Computed values

| crystal | space group | system | functional | result |
|---|---|---|---|---|
| PtFe15 | Pm-3m | - | DFT-r2SCAN | net moment 2.47 μB/atom |
| Sc$_2$FeAg | P4/mmm | - | DFT-PBEsol | volume 16.9 Å³/atom |
| TaPt2SSe5 | P3m1 | - | r2SCAN+rVV10 | volume 21.6 Å³/atom |
| HfTaSe$_4$ | P$\bar{3}$m1 | +1.5% (0001) biaxial strain | rev-vdW-DF2 | density of states within about 0.2 eV of the Fermi level 0.430 states/eV per atom; energy relative to the unstrained cell 4.375 meV/atom; mean in-plane stress, positive in tension 2.058 GPa |